According to PBE, a neutral V(Mo) center in orthorhombic WMoN2 in No. 25 (32-atom cell, from the pure elements) has an E_f of -1.48 eV. According to PBEsol, a neutral Sn(Si) center (site 2 of 2) in rhombohedral SnSiGe2 in No. 160 (32-atom cell, from the pure elements) has an E_f of -0.06 eV. At the PBE level, a neutral Cu(Al) center (15-fold site) in orthorhombic Cu2InAl3 in No. 42 (36-atom cell, from the pure elements) (remark: doubtful) shows an E_f of 0.33 eV. At the PBEsol level, a neutral V(O) center (5-fold site) in orthorhombic BaPbO3 in No. 74 (30-atom cell, from the pure elements) shows an E_f of 1.77 eV. According to PBE, a neutral V(Sn) center (site 1 of 2) in monoclinic Sn2Ge3Si3 in No. 6 (32-atom cell, from the pure elements) (remark: doubtful) has an E_f of 1.90 eV. According to PBE+D3, a neutral Ga(i) center in orthorhombic InGaAl2N4 in No. 25 (32-atom cell, from the pure elements) (remark: doubtful: it includes the strain energy of another functional's geometry) has an E_f of 7.39 eV. According to PBE, a neutral V(Zn) center in tetragonal La2NiZnSb4 in No. 115 (32-atom cell, from the pure elements) has an E_f of 0.07 eV. At the PET-OMat-S (machine-learned potential) level, a neutral V(C) center (site 3 of 3) in rhombohedral Si6C5Ge in No. 146 (24-atom cell, from the pure elements) shows an E_f of 2.93 eV. According to PBE, a neutral Sn(Ge) center (next to 2 Ge and 2 Sn) in orthorhombic SnGe3 in No. 42 (32-atom cell, Sn-rich) (remark: doubtful: it includes the strain energy of another functional's geometry) has an E_f of 0.59 eV. At the MACE-MPA-0 (machine-learned potential) level, a neutral H(i) center in monoclinic HgZnSeSO8 in No. 6 (24-atom cell, from the pure elements) shows an E_f of -0.77 eV. According to rVV10, a neutral Mo vacancy in 3R-MoSe2 in R3m (36-atom cell, Se-rich) has an E_f of 3.28 eV. At the AM05 level, a neutral V(Te) center in tetragonal Li2Cu2SeTe in No. 99 (24-atom cell, from the pure elements) (remark: doubtful: it includes the strain energy of another functional's geometry) shows an E_f of 2.21 eV.